V<sub>3</sub>Mo<sub>4</sub> in I4/mmm, #139 | BEEF-vdW (remark: doubtful: it includes the strain energy of another functional's geometry) | ΔE<sub>f</sub>: -0.1 eV atom⁻¹
BaCa<sub>3</sub>Pd in P6<sub>3</sub>/mmc, #194 | vdW-DF2 (remark: doubtful: it includes the strain energy of another functional's geometry) | ΔE<sub>f</sub>: -0.4 eV atom⁻¹
ReMo4S8Se2 in Cm, free-standing 2D crystal, 1 layer | HSE06+D3(BJ) (remark: doubtful: it includes the strain energy of another functional's geometry) | ΔE<sub>f</sub>: -0.7 eV atom⁻¹
ZnSiO3 in R3c | HSE06 | ΔE<sub>f</sub>: -2.2 eV atom⁻¹; vs experiment: ZnSiO3 (phase not stated): formation enthalpy -1260 kJ/mol, or -2.612 eV/atom (298 K)
HfTi<sub>2</sub>O in Cmmm, #65 | SevenNet-l3i5 (machine-learned potential) | ΔE<sub>f</sub>: -1.4 eV atom⁻¹
Ca<sub>2</sub>Pt<sub>3</sub>InAl<sub>4</sub> in P-4m2, #115 | PET-OMat-S (machine-learned potential) | ΔE<sub>f</sub>: -0.8 eV atom⁻¹
MnCoPdAu<sub>6</sub> in Cm, #8 | rVV10 (remark: doubtful: it includes the strain energy of another functional's geometry) | ΔE<sub>f</sub>: 0.0 eV atom⁻¹
Ag2In2Se3S in Pc | PBEsol | ΔE<sub>f</sub>: -0.4 eV atom⁻¹
SiBi<sub>4</sub>Te<sub>7</sub> in P-3m1, #164 | LDA | ΔE<sub>f</sub>: -0.1 eV atom⁻¹
Hf<sub>3</sub>Co<sub>2</sub>Cu<sub>2</sub>Au in Ama2, #40 | PET-OMat-S (machine-learned potential) | ΔE<sub>f</sub>: -0.4 eV atom⁻¹
WTaAs<sub>3</sub> in C2/m, #12 | PET-OMat-S (machine-learned potential) | ΔE<sub>f</sub>: -0.2 eV atom⁻¹
Ti<sub>3</sub>Rh<sub>3</sub>Pt<sub>3</sub>CuPd<sub>2</sub> in P-1, #2 | SCAN+rVV10 (remark: doubtful: it includes the strain energy of another functional's geometry) | ΔE<sub>f</sub>: -0.8 eV atom⁻¹
Hf<sub>3</sub>RhCo<sub>2</sub> in P4/mmm, #123 | r2SCAN | ΔE<sub>f</sub>: -0.6 eV atom⁻¹
ScAsO<sub>4</sub> in P2<sub>1</sub>/c, #14 | r2SCAN | ΔE<sub>f</sub>: -2.4 eV atom⁻¹
ReB2-type RuB<sub>2</sub> | HSE06 (remark: doubtful: it includes the strain energy of another functional's geometry) | ΔE<sub>f</sub>: -0.4 eV atom⁻¹
Ca2RuRhO6 in C2/m | r2SCAN (remark: doubtful: it includes the strain energy of another functional's geometry) | ΔE<sub>f</sub>: -2.0 eV atom⁻¹
Y2CuAl3 in Cm | LDA (remark: doubtful: it includes the strain energy of another functional's geometry) | ΔE<sub>f</sub>: -0.5 eV atom⁻¹
MoGe2 in P6222 | AM05 (remark: doubtful: it includes the strain energy of another functional's geometry) | ΔE<sub>f</sub>: -0.2 eV atom⁻¹
Mg<sub>2</sub>Pt<sub>5</sub>AsP in P4mm, #99 | PBEsol | ΔE<sub>f</sub>: -0.6 eV atom⁻¹
PdNi<sub>4</sub> in C2/m, #12 | SevenNet-l3i5 (machine-learned potential) | ΔE<sub>f</sub>: 0.0 eV atom⁻¹
CdHg4SeSTe3 in Pm | r2SCAN | ΔE<sub>f</sub>: -0.2 eV atom⁻¹
PNF<sub>2</sub> in Cmc2<sub>1</sub>, #36 | PBEsol+D3(BJ) | ΔE<sub>f</sub>: -1.7 eV atom⁻¹
ordered Mg<sub>0.4</sub>Cd<sub>0.6</sub>Se<sub>0.3</sub>S<sub>0.1</sub>Te<sub>0.6</sub> in C2, #5 | PBEsol | ΔE<sub>f</sub>: -0.6 eV atom⁻¹
Pb4SnS3Se2 in Cm | HSE06 | ΔE<sub>f</sub>: -0.5 eV atom⁻¹